With r2SCAN ΔSCF on r2SCAN+rVV10 geometries, we obtain for a surface Co atom (bonded to 7 Si, and to Br of the adsorbate; 0.5 Å below the adsorbate-free surface's top heavy atom) beside reacted HBr (split into Br (on Co and Si) and H (on Co)) on clean CoSi₂(111) surface with Si–Co–Si trilayer termination (at a coverage of 0.91/nm²) (remark: its lab check passed, but had no case like this; other products may be lower) an E_B(Co 2p3/2) − E_B(substrate Co 2p3/2) of -0.33 eV, an initial-state term of ΔE_B(Co 2p3/2) relative to the substrate line of -0.15 eV and a final-state component of the Co 2p3/2 CLS (referenced to the substrate line) of -0.18 eV.
Calculations on a surface Co atom (bonded to 9 Co, and to O and C of the adsorbate; 0.1 Å above the adsorbate-free surface's top heavy atom; one of 2 alike) beside the adsorbed product of the step Ru(dmbd)(CO)3 → Ru(dmbd)(CO)2* + CO* (dmbd = 2,3-dimethylbutadiene) on adsorbate-free Co (0001) facet (at a coverage of 1.19/nm²) with RPBE ΔSCF on r2SCAN+rVV10 geometries (remark: its lab check passed, but had no case like this; the product may have lower forms; about the mean of a spin-split line) yield an E_B(Co 2p3/2) − E_B(substrate Co 2p3/2) of -0.09 eV.